{"compound": "single Ni atom adsorbed on monolayer 1T-PtSe2", "system": "prior to any reaction with the substrate", "method": "HSE06+D3(BJ)//r²SCAN+rVV10", "remark": "the same calculation in r2SCAN+rVV10 missed its lab check", "binding energy against the free atom (positive if bound) [eV]": 1.62}
{"compound": "a single Fe adatom on bare CoSi2(111), ending in a Si-Co-Si trilayer", "system": "unreacted with the surface", "method": "RPBE", "remark": "the same calculation in r2SCAN+rVV10 missed its lab check", "binding energy against the free atom (positive if bound) [eV]": 4.83}
{"compound": "single Ta atom adsorbed on W(110) precovered with a (2×1) half monolayer of O in threefold hollows", "system": "surface reaction allowed", "method": "RPBE", "remark": "the same calculation in r2SCAN+rVV10 missed its lab check; it reacts with the surface, and a lower structure may well be missing", "binding energy against the free atom (positive if bound) [eV]": 6.41}
{"compound": "single Au adatom on β-Si3N4(10-10) with 4.5 NH2 and 4.5 NH per nm²", "system": "prior to any reaction with the substrate", "method": "HSE06+D3(BJ)//r²SCAN+rVV10", "remark": "the same calculation in r2SCAN+rVV10 missed its lab check; may include a change of the surface itself", "binding energy against the free atom (positive if bound) [eV]": 1.15}
{"compound": "single Bi atom adsorbed on Mo(110) precovered with a (2×1) half monolayer of O in threefold hollows", "system": "prior to any reaction with the substrate", "method": "r²SCAN+rVV10", "remark": "this method missed its lab check", "binding energy against the free atom (positive if bound) [eV]": 2.92}
{"compound": "a single Zn adatom on bare TaC(100)", "system": "unreacted with the surface", "method": "GGA-PBEsol", "remark": "the same calculation in r2SCAN+rVV10 missed its lab check", "binding energy against the free atom (positive if bound) [eV]": 0.65}
{"compound": "single Ir adatom on hydroxylated monoclinic HfO2(-111), with 2.3 terminal OH and 2.3 bridging OH per nm²", "system": "surface reaction allowed", "method": "HSE06+D3(BJ)//r²SCAN+rVV10", "remark": "the same calculation in r2SCAN+rVV10 missed its lab check; it reacts with the surface, and a lower structure may well be missing", "binding energy against the free atom (positive if bound) [eV]": 3.85}
{"compound": "single Zn atom adsorbed on monolayer 1T-HfS2", "system": "prior to any reaction with the substrate", "method": "rev-vdW-DF2", "remark": "the same calculation in r2SCAN+rVV10 missed its lab check", "binding energy against the free atom (positive if bound) [eV]": 0.16}
{"compound": "single Ta atom adsorbed on monolayer 1T-SnS2", "system": "surface reaction allowed", "method": "r²SCAN+rVV10", "remark": "this method missed its lab check; it reacts with the surface, and a lower structure may well be missing; the program warned about an electronic state", "binding energy against the free atom (positive if bound) [eV]": 7.05}
{"compound": "single Sb adatom supported on a MoTe2 monolayer sheet", "system": "prior to any reaction with the substrate", "method": "GGA-PBEsol", "remark": "the same calculation in r2SCAN+rVV10 missed its lab check", "binding energy against the free atom (positive if bound) [eV]": 0.61}
{"compound": "single magnesium adatom on a bare GaAs(110) surface", "system": "prior to any reaction with the substrate", "method": "GGA-PBEsol", "remark": "the same calculation in r2SCAN+rVV10 missed its lab check", "binding energy against the free atom (positive if bound) [eV]": 1.52}
{"compound": "lone molybdenum adatom on the graphene surface", "system": "prior to any reaction with the substrate", "method": "rev-vdW-DF2", "remark": "the same calculation in r2SCAN+rVV10 missed its lab check", "binding energy against the free atom (positive if bound) [eV]": 0.48}
{"compound": "Sb adatom on Cu(100)", "system": "prior to any reaction with the substrate", "method": "RPBE", "remark": "the same calculation in r2SCAN+rVV10 missed its lab check", "binding energy against the free atom (positive if bound) [eV]": 3.02}
{"compound": "single bismuth adatom on a bare MgO(100) surface", "system": "prior to any reaction with the substrate", "method": "HSE06+D3(BJ)//r²SCAN+rVV10", "remark": "the same calculation in r2SCAN+rVV10 missed its lab check", "binding energy against the free atom (positive if bound) [eV]": 0.69}